Simulation summary

crystal & space group & case & method & remark & result \\
\hline
rutile SnO2 & - & Sb–vacancy complex (Sb_Sn–V_Sn), charge -2, spin 1/2, about C1 symmetry & DD-PBE0 on HSE06 geometries & not fully relaxed & net spin on all the O atoms 1.01 electrons; net spin on all the Sb atoms 0.00 electrons; net spin on all the Sn atoms -0.01 electrons \\
m-ZrO2 & - & Ta–Y complex (Ta_Zr–Y_Zr), charge +1, spin 1/2, about C1 symmetry & PBEsol on HSE06 geometries & - & net spin on all the O atoms 1.05 electrons; net spin on all the Ta atoms 0.00 electrons; net spin on all the Y atoms 0.00 electrons; net spin on all the Zr atoms -0.05 electrons \\
cubic Y2O3 & Ia-3 & Si dopant on an Y site (Si_Y), charge 0, spin 1/2, on the Y site with 6 O at a mean 2.28 Å, about C1 symmetry & DD-PBE0 on HSE06 geometries & this charge is never the stable one & net spin on all the O atoms 0.38 electrons; net spin on all the Si atoms 0.01 electrons; net spin on all the Y atoms 0.62 electrons \\